Calculated properties

Q: What does PBE give for tetragonal Li₂ScInO₄ (I4̄m2, no. 119)?
A: The harmonic mean of the directional hole effective masses is 0.866 mₑ.

Q: What does r2SCAN give for a nanosheet of trigonal TiPI (P3m1, no. 156) (3L) (remark: doubtful)?
A: The WF is 3.70 eV.

Task: estimate the SevenNet-0+D3(BJ) (machine-learned potential) result for rhombohedral YBiTe₃ (R3m, no. 160).
Answer: E_f -0.82 eV/atom

Task: estimate the revPBE result for the tetragonal HfCuGe(001) surface (I4/mmm, no. 139) (6.7-Å-thick slab).
Answer: DOS within ~0.2 eV of EF 0.347 states/eV per atom